Calculated properties

formula	space group	method	result
NaPuMoO8S	I-4	r²SCAN shifted to the HSE06 gap	ordinary-ray index of refraction at a wavelength of 589 nm 1.92; refractive index for 589 nm light polarised parallel to the c-axis 1.98
Cu12GaGe3	P4/mmm	r2SCAN	shortest Cu–Cu bond length 2.59 Å; minimum Cu–Ga interatomic distance 2.59 Å; minimum Cu–Ge interatomic distance 2.59 Å
Rb2CaCeSe4	P2/m	r²SCAN+rVV10	b-axis electron effective mass 12 m0
SnAuLi	P63/mmc	r2SCAN	average Bader charge of Li 0.88 e; average Bader charge of Au -1.17 e; average Bader charge of Sn 0.29 e